At the r²SCAN level, interstitial N at the coincidence interface of Si-terminated CoSi2(111) with N-terminated wurtzite AlN(000-1) (energetically preferred site, 1.10 nm² of interface per solute atom, 9:13 surface cells matched at 13.9°, mismatch strain of 0.7% and 0.7% taken up by AlN) (remark: an idealized interface, with no sites tried inside the AlN) shows a Bader charge of the N solute of -2.29 e.